When GaCuS2 in P3m1 (-1% biaxial strain in the (0001) plane) is calculated with GGA-PBEsol, the lattice constant a is 3.713 Å, the c-axis length is 6.206 Å, the crystallographic density Dx is 4.425 g/cm³, the maximum distance from S to its first-shell neighbors is 2.388 Å and the out-of-plane strain normal to (0001) is 0.637 %. Experiment gives unstrained GaCuS2 (chalcopyrite, I-42d) a density of 4.35 g/cm³. When AlSc4YN6 in Cm is calculated with r2SCAN meta-GGA, the mean Al-site bond distance (CN = 6) is 2.216 Å. When ordered AlP0.5Sb0.5 in R3m (at 2 GPa) is calculated with GGA-PBEsol, the lattice constant a is 4.066 Å, the c-axis length is 20.06 Å, the crystallographic density Dx is 3.586 g/cm³ and the ⟨dNN⟩ is 2.428 Å. When SrCaO2 in P-6m2 (+1% uniaxial strain along [1-100]) is calculated with PET-OMAD-S+D3(BJ) (machine-learned potential), the strain energy is 0.658 meV per atom and the σ (uniaxial, tension positive) is 1.497 GPa. We ran PBE0@PBE on ordered MoS0.25Te1.75 in Pm and found that its theoretical bandgap energy is 1.68 eV. We ran GGA-PBEsol on B1 YN and found that its crystallographic density Dx is 5.973 g/cm³, its ⟨dNN⟩ is 2.428 Å, its lattice constant a is 4.855 Å and its mean N-site bond distance (CN = 6) is 2.428 Å. Experimentally, it has a density of 5.87 g/cm³ (cubic) and a = 4.877 Å (NaCl type, 296 K). When Au2InAs2P in P3m1 is calculated with HSE03, the theoretical bandgap energy is 0.00 eV. When Bi2Cd in P6/mmm is calculated with DFT-LDA, the DOS near EF (about ±0.2 eV) is 0.576 states/eV per atom and the average vF is 9.203 10⁵ m/s. We ran MACE-MPA-0 (machine-learned potential) on AuCd2 in I4/mcm (remark: doubtful: the cell is unstable against strain in DFT) and found that its GH is 6.74 GPa, its Young's modulus (Voigt–Reuss–Hill average) is 19.51 GPa, its elastic stiffness constant C11 is 66.66 GPa, its elastic stiffness constant C12 is 65.37 GPa, its elastic stiffness constant C13 is 46.39 GPa and its elastic stiffness constant C33 is 100.4 GPa. We ran rev-vdW-DF2 on ordered W0.5Mo0.5S2 in P-6m2 and found that its average electron effective mass is 0.58 m0. When ordered InGa0.5Al0.5O3 in P-6m2 is calculated with GGA-PBEsol, the compression modulus is 192 GPa. We ran GGA-PBE on TaTi2ZrSi8 in C222 and found that its theoretical bandgap energy is 0.00 eV.